Simulation summary

crystal	symmetry	functional	theoretical energy gap [eV]
CaZrPd4Bi2	R-3m	vdW-DF-cx	0.0